An ordered alloy with niobium at a site fraction x = 1/8 on the titanium sublattice of TiN (space group Fm-3m) (neutral Ti7NbN8 cell of symmetry Fm-3m, in tension along [100], other stresses relaxed) was studied in GGA-PBEsol (remark: not checked against measurements; earlier instabilities weren't tested; the pure host has one before its peak; too small to tell from the k-mesh's error), where its change in the ideal tensile strength from the pure host's equals -0.7 %.